{"compound": "tetragonal Hg2SnGeP4", "space_group": "I-4", "method": "HSE06 hybrid DFT", "volume [Å3/atom]": 23.8}